DFT results

compound; case; functional; remark; shortest C–Ir bond length between adsorbate and surface [angstrom]; length of the longest C-C bond within the adsorbed species [angstrom]
cyclo[CCH2CH2CHCHCH2CH2CH] adsorbed on Ir(111) precovered with 3.9 C per nm²; A = 1.03 nm²; rev-vdW-DF2; "the layer rearranges into a higher form than its reference, and a lower one may exist; the search may have missed a lower arrangement of the layer"; 2.06; 1.55